With r2SCAN+rVV10, we obtain for the Pd(111)/1L GaS contact an ideal work of separation (unrelaxed) of 1.14 J/m^2, an interfacial separation d_int of 2.22 angstrom, a work function Φ of the contact of 5.36 eV and a vacuum-level shift ΔE_vac upon sheet adsorption of -0.677 eV.

Calculations on the RuAl(110)/1L SnO contact with r2SCAN+rVV10 (remark: the sheet didn't stay whole) yield an ideal work of separation (unrelaxed) of 2.13 J/m^2, an interfacial separation d_int of 2.40 angstrom, a work function Φ of the contact of 4.85 eV and a vacuum-level shift ΔE_vac upon sheet adsorption of -0.670 eV.